{"formula": "tetragonal Tl3ZnCl5", "sg": "I4/mcm", "case": "(112)-oriented surface", "xc": "r2SCAN+rVV10", "surface energy [J/m²]": 0.3}